Calculated properties

r2SCAN+U predicts that copper magnesium oxide (Cu2MgO4) (I41/amd) has a Γ_4ph/Γ_total of heat-carrying phonons at 300 K (r2SCAN+U, BTE) of 5.8 %.